Simulation summary

PBE run on α-quartz GeO2 (P3_121, trigonal) finished: total-energy difference E − E_P3221 = 0.00 meV atom⁻¹